Computed values

Formula; Case; Theory; Remark; Result
short-circuited SrNbO3/PbTiO3/SrNbO3 (001) capacitor with a tetragonal P4mm film and NbO2-terminated electrodes; 17 cation planes thick, ending in PbO, cubic perovskite SrNbO3 strained to fit the film, started as one domain, polarity named as it started, planes counted from the interface that the polarization points away from; r²SCAN+rVV10; "not checked against measurements; the film split into two opposed domains, so its polarization and field are only means; the relaxation didn't fully converge"; "mean Bader charge per cation in cation plane 7 1.42 e; mean Bader charge per cation in cation plane 8 2.24 e; mean Bader charge per cation in cation plane 9 1.42 e; mean Bader charge per cation in cation plane 10 2.21 e; mean Bader charge per cation in cation plane 11 1.42 e; mean Bader charge per cation in cation plane 12 2.22 e"
wurtzite Al0.67Sc0.33N(0001) thin-film capacitor with its top and bottom Al(111) electrodes shorted together; 8 cation planes thick, ordered alloy with zigzag chains of the rarer cation, fcc Al strained to fit the film, abrupt single-domain model, polarized from bottom to top, with one N vacancy in the layer of cation plane 4 from the bottom, one per 55 Å², neutral cell, planes counted from the interface that the polarization points away from; r²SCAN+rVV10; "not checked against measurements; an electrode reconstructed"; "mean Bader charge per cation in cation plane 7 2.22 e; mean Bader charge per cation in cation plane 8 2.03 e"
wurtzite-type AlN(0001) capacitor with O-terminated IrO2(101) electrodes at zero bias; 8 cation planes thick, rutile IrO2 strained to fit the film, single domain, polarized from bottom to top, with one N vacancy in the outermost layer at the bottom interface, one per 50 Å², neutral cell, planes counted from the interface that the polarization points away from; r²SCAN+rVV10; "not checked against measurements; an electrode reconstructed"; "mean Bader charge per cation in cation plane 7 2.40 e; mean Bader charge per cation in cation plane 8 2.38 e"
wurtzite Zn0.67Mg0.33O(0001) sandwiched between short-circuited Hf(0001) electrodes; film 8 cation planes thick, ordered alloy, zigzag chains of the rarer cation, hcp Hf coherently strained to the film, one domain, plane 1 next to the interface the polarization points away from; r²SCAN+rVV10; "not checked against measurements; an interface reacted"; "mean Bader charge per cation in cation plane 7 0.90 e; mean Bader charge per cation in cation plane 8 0.05 e"
short-circuited TiC(001)/PbZr0.5Ti0.5O3(001)/TiC(001) heterostructure with PbZr0.5Ti0.5O3 in the tetragonal P4mm phase; 16 cation planes thick, ending in (Zr,Ti)O2 below and PbO above, ordered alloy, rock-salt TiC strained to fit the film, abrupt single-domain model, polarized toward the top interface, planes counted from the interface that the polarization points away from; r²SCAN+rVV10; "not checked against measurements; the electrode is strained by up to 7.7%"; "mean Bader charge per cation in cation plane 7 2.46 e; mean Bader charge per cation in cation plane 8 1.40 e; mean Bader charge per cation in cation plane 9 2.46 e; mean Bader charge per cation in cation plane 10 1.40 e; mean Bader charge per cation in cation plane 11 2.46 e; mean Bader charge per cation in cation plane 12 1.40 e"
short-circuited Pd(001)/PbZr0.5Ti0.5O3(001)/Pd(001) capacitor with a tetragonal P4mm film; 16 cation planes thick, ending in (Zr,Ti)O2 below and PbO above, ordered alloy, fcc Pd strained to fit the film, single domain, polarized toward the top interface, planes counted from the interface that the polarization points away from; r²SCAN+rVV10; not checked against measurements; "mean Bader charge per cation in cation plane 7 2.45 e; mean Bader charge per cation in cation plane 8 1.40 e; mean Bader charge per cation in cation plane 9 2.45 e; mean Bader charge per cation in cation plane 10 1.40 e; mean Bader charge per cation in cation plane 11 2.45 e; mean Bader charge per cation in cation plane 12 1.40 e"
wurtzite AlN(0001) sandwiched between short-circuited Ru(0001) electrodes; 8 cation planes thick, hcp Ru strained to fit the film, abrupt single-domain model, with 2/3 N added for each outermost cation at its top interface, polarized away from the top interface, planes counted from the interface that the polarization points away from; r²SCAN+rVV10; not checked against measurements; "mean Bader charge per cation in cation plane 7 2.39 e; mean Bader charge per cation in cation plane 8 2.27 e"